First-principles data

SnCdGe$_2$N$_4$ in Cm
functional: DFT (r2SCAN)
mean bond length between the Cd site and its 3 nearest neighbours: 2.359 Å

Sn$_2$Cd$_2$SSe$_3$ in Pm
functional: rev-vdW-DF2
mean bond length between the Cd site and its 3 nearest neighbours: 2.838 Å